ZrVS$_{2}$Se$_{2}$ in P-3m1, -2% biaxial strain parallel to (0001) by rev-vdW-DF2 (remark: doubtful: the average over energy may be far from the value at the Fermi level itself, and can even change the other way) → density of states within about 0.2 eV of the Fermi level 0.355 states/eV per atom
Rh$_{3}$AgCu$_{2}$Al$_{2}$ in Pmmm by PBEsol → density of states within about 0.2 eV of the Fermi level 0.397 states/eV per atom, shear modulus (Hill average) 77.09 GPa, Young's modulus (Hill average) 204.0 GPa, Poisson's ratio (Hill average) 0.323, longitudinal speed of sound in a polycrystal 5.604 km/s, transverse speed of sound in a polycrystal 2.866 km/s
Rh$_{4}$CuAl$_{5}$ in P4/mmm, +1.2% biaxial strain parallel to (001) by HSE06 (remark: doubtful) → density of states within about 0.2 eV of the Fermi level 0.160 states/eV per atom
Sc$_{2}$TiO$_{3}$ in P-3m1 by PBEsol → density of states within about 0.2 eV of the Fermi level 0.458 states/eV per atom